First-principles data

1. Zr2Ag3 (space group P4/nmm), -2% biaxial strain in the (100) plane: PET-MAD-S 1.6 (machine-learned potential) (remark: without LO-TO splitting) maximum zone-center phonon frequency (no LO-TO splitting) 206 1/cm
2. Nb2 Ta2 Zr1 (space group No. 12): PET-OMAD-S (machine-learned potential) (remark: without LO-TO splitting) maximum zone-center phonon frequency (no LO-TO splitting) 159 1/cm
3. Sn2 Te3 (space group No. 164): DFT-LDA (remark: without LO-TO splitting) maximum zone-center phonon frequency (no LO-TO splitting) 166 1/cm
4. 15R-SiC (space group R3m), -1.6% uniaxial strain along [11-20]: non-SCC DFTB (tight binding) (remark: without LO-TO splitting) maximum zone-center phonon frequency (no LO-TO splitting) 833 1/cm; vs lab value: unstrained SiC (15R, R3m): highest zone-centre phonon 965 cm⁻¹ (Raman)
5. Cu1 Ge1 P2 (space group No. 122): r2SCAN meta-GGA (remark: without LO-TO splitting) maximum zone-center phonon frequency (no LO-TO splitting) 363 1/cm
6. Ge2 Ni1 Ru1 Sr1 (space group No. 119), -3% biaxial strain in the (001) plane: GGA-PBEsol (remark: without LO-TO splitting) maximum zone-center phonon frequency (no LO-TO splitting) 303 1/cm
7. Zr3SSe5 (space group P3m1), at 2 GPa: r²SCAN+D3(BJ) (remark: without LO-TO splitting) maximum zone-center phonon frequency (no LO-TO splitting) 324 1/cm
8. ordered Cs₀.₅Rb₁.₅Se (space group No. 115): r2SCAN meta-GGA (remark: without LO-TO splitting) maximum zone-center phonon frequency (no LO-TO splitting) 108 1/cm
9. Hf1 Li2 Mg1 Se4 (space group No. 10): PET-OMAD-S+D3(BJ) (machine-learned potential) (remark: without LO-TO splitting) maximum zone-center phonon frequency (no LO-TO splitting) 318 1/cm
10. Mg1 Se3 Zn2 (space group No. 156): PET-OMAD-S (machine-learned potential) (remark: without LO-TO splitting) maximum zone-center phonon frequency (no LO-TO splitting) 305 1/cm
11. C2 Si1 Ti1 (space group No. 160): SOGGA (remark: without LO-TO splitting) maximum zone-center phonon frequency (no LO-TO splitting) 758 1/cm
12. TaNbW2Mo8 (space group P-1), +1.2% biaxial strain in the (100) plane: MACE-MPA-0 (machine-learned potential) (remark: without LO-TO splitting) maximum zone-center phonon frequency (no LO-TO splitting) 248 1/cm